Computed values

- Al1 As1 B5 P5 (#156), -3% uniaxial strain parallel to [11-20]: r²SCAN mean atomic volume 13.0 Å³/atom